formula  case  method  remark  chlorine 2p3/2 ionisation energy referred to the adsorbate-free surface's vacuum level after calibration against a single measured line [eV]
hydroxyl-covered monoclinic HfO$_2$($\bar{1}$11) with OH densities of 2.3 nm⁻² (terminal) and 2.3 nm⁻² (bridging)  Cl atom (in Cl4Ta; bonded to Ta; one of 2 alike) of the adsorbed product of the step O-H* + TaCl5 → O-TaCl4* + HCl, coverage 0.76 per nm²  HSE06 ΔSCF on r²SCAN+rVV10 geometries  its lab check passed, but had no case like this; the product may have lower forms  203.68